Calculated properties

CoSi2 (Fm-3m), substrate-free layer, 3.07 nm thick, parallel to the (111) plane, slab of 30 atomic layers cleaved to leave Si 0.77 Å above the underlying Co plane on each face, upper face carrying an ordered array of 8.2 O adatoms per nm²
functional: r2SCAN
remark: this method missed its lab check on elements' work functions
(Φ_top + Φ_bottom)/2: 6.18 eV

one Bi atom on free-standing pristine graphene, where it lands, in a periodic sheet of 72 atoms
functional: r2SCAN+rVV10
WF, atom side: 4.33 eV

SiTi (Pnma), substrate-free layer, 1.3 nm thick, parallel to the (100) plane, atomic layers: 16, termination: Ti on Si (both surfaces), as-cut outer layer spacing: 0.86 Å
functional: r2SCAN
remark: this method missed its lab check on elements' work functions
work function Φ: 2.88 eV

OH-covered Co(0001), periodic surface cell of 0.85 square nanometres
functional: rev-vdW-DF2
remark: at best metastable in rev-vdW-DF2
Φ(θ = 11.8 nm⁻²): 4.32 eV
q_Bader per adsorbate (average, 11.8 nm⁻²): -0.55 e
Φ(θ = 14.1 nm⁻²): 4.50 eV
q_Bader per adsorbate (average, 14.1 nm⁻²): -0.53 e

NbP (I4_1md), freestanding [100]-oriented nanowire, 0.78 nm in diameter,, modeled as a periodic Nb5P5 cell of 10 atoms
functional: r2SCAN
remark: this method missed its lab check on elements' work functions
work function Φ: 4.18 eV

clean Al(111) surface after uptake of 10.9 O atoms/nm², in-plane supercell area: 0.83 nm2
functional: RPBE//r2SCAN+rVV10
remark: r2SCAN+rVV10 missed its lab check on level shifts
Φ: 4.32 eV
work function shift with respect to the unmodified surface: 0.30 eV

an adlayer of N(CH3)2 on W(110), 1.14 nm² cell
functional: rev-vdW-DF2
Φ(θ = 0.9 nm⁻²): 4.37 eV
q_Bader per adsorbate (average, 0.9 nm⁻²): -0.52 e
Φ(θ = 1.8 nm⁻²): 3.88 eV
q_Bader per adsorbate (average, 1.8 nm⁻²): -0.55 e
Φ(θ = 2.6 nm⁻²): 3.53 eV
q_Bader per adsorbate (average, 2.6 nm⁻²): -0.57 e

Rh (Fm-3m), free-standing 0.4 nm thick (110) film, 3 atomic layers
functional: r2SCAN
remark: this method missed its lab check on elements' work functions; magnetic here, unlike the bulk, perhaps spuriously
work function Φ: 4.29 eV